Measurements on BiFeO3 (R3c) find a density of 8.38 g/cm³ (bulk). Within PBE, rhombohedral BiFeO3 (bismuth ferrite) (space group R3m) (remark: not the ground state) is found to have a mass density of 8.245 g/cm³, an average nearest-neighbor distance ⟨dNN⟩ of 2.012 Å, a unit-cell parameter a of 5.553 Å, a unit-cell edge length c of 7.078 Å and a ⟨d⟩ from the Fe site to its 6 NNs of 1.997 Å. orthorhombic CaZn2PBi (space group Pmmm) was studied in PBEsol, where its mass density equals 5.986 g/cm³, its average nearest-neighbor distance ⟨dNN⟩ equals 2.604 Å, its unit-cell parameter a equals 3.777 Å, its b lattice parameter equals 5.422 Å, its unit-cell edge length c equals 5.565 Å and its ⟨d⟩ from the Bi site to its 2 NNs equals 3.044 Å. Within rVV10, orthorhombic Sr2BiTaO6 (space group Pmm2) is found to have a mass density of 6.418 g/cm³, an average nearest-neighbor distance ⟨dNN⟩ of 2.116 Å, a unit-cell parameter a of 4.001 Å, a b lattice parameter of 7.769 Å, a unit-cell edge length c of 5.503 Å and a ⟨d⟩ from the Sr site to its 6 NNs of 2.711 Å. Within r²SCAN, orthorhombic HfVW2Si4 (space group Pmm2) is found to have a mass density of 9.756 g/cm³, an average nearest-neighbor distance ⟨dNN⟩ of 2.546 Å, a unit-cell parameter a of 3.028 Å, a b lattice parameter of 7.709 Å, a unit-cell edge length c of 5.174 Å and a ⟨d⟩ from the V site to its 12 NNs of 2.801 Å. Within PBEsol, orthorhombic MnFeNi6 (space group Pmm2) is found to have a mass density of 8.990 g/cm³, an average nearest-neighbor distance ⟨dNN⟩ of 2.454 Å, a unit-cell parameter a of 4.015 Å, a b lattice parameter of 4.952 Å, a unit-cell edge length c of 4.301 Å and a ⟨d⟩ from the Fe site to its 12 NNs of 2.471 Å. Within PBE, Hf3Zr2N5 (space group Immm) is found to have a mass density of 11.02 g/cm³, an average nearest-neighbor distance ⟨dNN⟩ of 2.270 Å, a unit-cell parameter a of 3.223 Å, a b lattice parameter of 4.561 Å, a unit-cell edge length c of 16.16 Å and a ⟨d⟩ from the Zr site to its 6 NNs of 2.293 Å. Sn2SiC (space group Pmm2) was studied in PBE, where its mass density equals 5.399 g/cm³, its average nearest-neighbor distance ⟨dNN⟩ equals 2.187 Å, its unit-cell parameter a equals 3.170 Å, its b lattice parameter equals 4.262 Å, its unit-cell edge length c equals 6.319 Å and its Sn-site bond distance averaged over the first neighbor shell equals 2.724 Å. monoclinic NiOsCl6 (space group C2) was studied in PBE+D3(BJ), where its mass density equals 4.339 g/cm³, its average nearest-neighbor distance ⟨dNN⟩ equals 2.339 Å, its unit-cell parameter a equals 6.007 Å, its b lattice parameter equals 10.40 Å, its unit-cell edge length c equals 5.988 Å and its β angle of the conventional unit cell equals 109.2 deg. Within PBEsol, ZnGeO3 (space group R32) is found to have a mass density of 6.266 g/cm³, an average nearest-neighbor distance ⟨dNN⟩ of 1.929 Å, a unit-cell parameter a of 5.061 Å, a unit-cell edge length c of 13.33 Å and a ⟨d⟩ from the Ge site to its 6 NNs of 1.927 Å. Within PBEsol, tetragonal TiTaHfCo9 (space group P4mm) is found to have a mass density of 11.26 g/cm³, an average nearest-neighbor distance ⟨dNN⟩ of 2.502 Å, a unit-cell parameter a of 3.592 Å, a unit-cell edge length c of 10.72 Å and a ⟨d⟩ from the Hf site to its 12 NNs of 2.574 Å. Within PBEsol, tetragonal RhIr5Al6 (space group P4/mmm) is found to have a mass density of 12.73 g/cm³, an average nearest-neighbor distance ⟨dNN⟩ of 2.582 Å, a unit-cell parameter a of 2.987 Å, a unit-cell edge length c of 17.93 Å and a ⟨d⟩ from the Ir site to its 8 NNs of 2.591 Å. Within PBEsol, tetragonal NaScZr2O6 (space group P4/mmm) is found to have a mass density of 4.366 g/cm³, an average nearest-neighbor distance ⟨dNN⟩ of 2.173 Å, a unit-cell parameter a of 4.005 Å, a unit-cell edge length c of 8.213 Å and a ⟨d⟩ from the Sc site to its 12 NNs of 2.666 Å. In experiments on Ag2O (Pn-3m), the density is 7.14 g/cm³ (cubic, 289.65 K) and a = 4.74 Å (C3 (cuprite type), diffraction). cubic silver oxide (space group Pn-3m) was studied in PBEsol, where its mass density equals 7.395 g/cm³, its average nearest-neighbor distance ⟨dNN⟩ equals 2.037 Å, its unit-cell parameter a equals 4.704 Å and its ⟨d⟩ from the Ag site to its 2 NNs equals 2.037 Å. tetragonal Sr2HfNbO6 (space group I4/m) was studied in PBEsol, where its mass density equals 6.837 g/cm³, its average nearest-neighbor distance ⟨dNN⟩ equals 2.144 Å, its unit-cell parameter a equals 5.681 Å, its unit-cell edge length c equals 8.166 Å and its ⟨d⟩ from the Nb site to its 6 NNs equals 2.017 Å. Within PBE, Fe2Ni3Ag3 (space group P4mm) is found to have a mass density of 9.128 g/cm³, an average nearest-neighbor distance ⟨dNN⟩ of 2.557 Å, a unit-cell parameter a of 3.850 Å, a unit-cell edge length c of 7.503 Å and a Ni-site bond distance averaged over the first neighbor shell of 2.578 Å. Within PBE, orthorhombic HfSnSi2O8 (space group Immm) is found to have a mass density of 6.476 g/cm³, an average nearest-neighbor distance ⟨dNN⟩ of 1.855 Å, a unit-cell parameter a of 5.930 Å, a b lattice parameter of 6.376 Å, a unit-cell edge length c of 6.530 Å and a ⟨d⟩ from the Hf site to its 6 NNs of 2.062 Å.